DFT results

- LaSc3O6 (Imm2), +0.5% biaxial strain in the (010) plane: SevenNet-0+D3(BJ) (machine-learned potential) volume 12.6 Å³/atom
- AgCd5 (P4/mmm): PET-OMAD-S (machine-learned potential) (remark: doubtful: the cell is unstable against strain in DFT) elastic modulus C11 81.39 GPa, elastic modulus C12 73.26 GPa, elastic modulus C13 54.43 GPa, elastic modulus C33 86.39 GPa, elastic modulus C44 -2.46 GPa
- Ni2GaSnAl (P2/m, monoclinic): hybrid DFT (HSE06) (remark: doubtful: it includes the strain energy of another functional's geometry) formation energy per atom -0.44 eV per atom
- HfV2C2 (R-3m, rhombohedral): MACE-MPA-0 (machine-learned potential) bulk modulus B 212 GPa
- PtS2F2 (C2/m, monoclinic): OFR2 density of states N(E) averaged over approximately E_F ± 0.2 eV 0.465 states/eV per atom
- BaVI4 (P2/m, monoclinic), spins parallel: rev-vdW-DF2 highest spin moment of any atom 2.619 μ_B
- Hg5ZnS2Te4 (P3m1, trigonal): PET-MAD-S 1.6 (machine-learned potential) (remark: without LO-TO splitting) highest-frequency Γ mode without LO–TO splitting 288 1/cm
- BeHg3SeTe3 (Amm2, orthorhombic): DFT (r2SCAN) 50th-percentile optical transition energy 3.093 eV